Calculated properties

DFT-HSE06 predicts that the (110) surface of Ti5In4Ga (P4/mmm) (8.3 Å film) has a calculated VBM–CBM gap of 0.0 eV.
r²SCAN+rVV10 predicts that orthorhombic NbVO5 (Pnma) has a formation enthalpy of -2.7 eV atom⁻¹.
HSE12+SOC gives monoclinic Y3ScPt4Ag4 (Cm) (remark: doubtful: it includes the strain energy of another functional's geometry) a ΔE_mix vs. Cmcm YPtAg and Cmcm ScPtAg of 9.831 meV per atom.
DFT-r2SCAN predicts that monoclinic Cs2BaZn2S4 (C2/m) has a formation enthalpy of -1.5 eV atom⁻¹.
DFT-r2SCAN predicts that orthorhombic ordered Mg1.5Zn1.5Ga (110) (Cmcm) (7.7 Å film) has an E_vac − E_F of 3.7 eV.
DFT-PBEsol predicts that cubic Fe6GaGe (Fm-3m) has a ΔE_mix vs. Pm-3m Fe3Ge and Pm-3m Fe3Ga of -6.928 meV per atom, a Poisson's ratio ν_H in the Hill approximation of 0.321, an aggregate compressional wave velocity V_P of 6.141 km/s, an isotropic aggregate V_S of 3.152 km/s and a Θ_D (elastic) of 462.3 K.
BEEF-vdW predicts that Ti2MnFe (Fm-3m) has a N(E) within ~0.2 eV of E_F of 0.722 states/eV per atom, an average Fermi velocity of 3.790 10⁵ m/s, a spin polarisation in the vicinity of the Fermi level of -42.03 % and a maximum site-projected spin moment of 0.486 μB.
DFT-HSE06 gives the neutral Sr self-interstitial in tetragonal Sr2Cu4ZnSi3 (P-4m2) (30-atom cell, from the pure elements) (remark: doubtful: it includes the strain energy of another functional's geometry) a formation energy E_f of 4.4 eV.
DFT-r2SCAN gives LiAl2In3S4Se4 (P-4) a harmonic mean of the directional hole effective masses of 1.454 m₀ and a ΔE_mix vs. P-42m LiIn5S4Se4 and P-42m LiAl5S4Se4 of -10.73 meV per atom.
r²SCAN+SOC gives Se substituting for C in V2AlC MAX phase (P63/mmc) (1 in 8) a N(E) within ~0.4 eV of E_F of 0.620 states/eV per atom.
DFT-HSE06 gives the (001) surface of SrAgCrTe3 (P21/m) (9.4 Å film) (remark: doubtful) an E_vac − E_F of 5.4 eV.
optB88-vdW gives the (110) surface of IrInO4 (I41md) (7.0 Å film) an E_vac − E_F of 6.2 eV.
DFT (LDA) predicts that hexagonal Y3Au5 (P-62m) has a N(E) within ~0.4 eV of E_F of 0.606 states/eV per atom.
DFT-r2SCAN predicts that As on the Se site in orthorhombic SnSSe (I2_12_12_1) (25% As) has a net spin magnetisation per cell of 1 μB and a maximum site-projected spin moment of 0.526 μB.
DFT-HSE06 predicts that N on the S site in cubic CuMn2S4 (Fd-3m) (6.25% N) has a net spin magnetisation per cell of 27 μB and a maximum site-projected spin moment of 3.672 μB.
MACE-MPA-0 (machine-learned potential) gives trigonal KMnSbI6 (P312) an incompressibility of 10 GPa.
PBEsol+DMFT predicts that triclinic CrVP2O8F2 (P-1) has a maximum PM-phase persistent d-shell moment of 2.935 μB and a maximum short-time (τ = 0) d-shell moment of 3.075 μB.
DD-r²SCANH predicts that Se on the Cl site in cubic Rb2LiLuCl6 (Fm-3m) (16.7% Se) (remark: doubtful: the cells may be in different spin or electronic states, so their differences needn't come from the stated change) has a calculated largest gap near E_F of 4.389 eV and a calculated energy gap between occupied and unoccupied states of 0.000 eV.
DFT-PBEsol predicts that cubic TiF2 (Fm-3m) has a maximum site-projected spin moment of 1.685 μB.
DFT-HSE06 predicts that tetragonal SrCu2Si2 (100) (I4/mmm) (4.1 Å film) (remark: doubtful: it includes the strain energy of another functional's geometry) has a surface energy of 1.1 J m⁻².
r²SCAN+D3(BJ) predicts that hexagonal NbMo3Se8 (P-6m2) has a N(E) within ~0.4 eV of E_F of 0.223 states/eV per atom.
DFT-HSE06 gives orthorhombic InGa2P2As (Imm2) an incompressibility of 76 GPa.
r²SCAN+D3(BJ)-ATM predicts that a sheet of InSbS2Se (P21/m) (1 layer) has a calculated VBM–CBM gap of 1.8 eV.
PBEsol+U predicts that a nanosheet of CoAlCl6 has an ionization potential (IP) of 7.5 eV.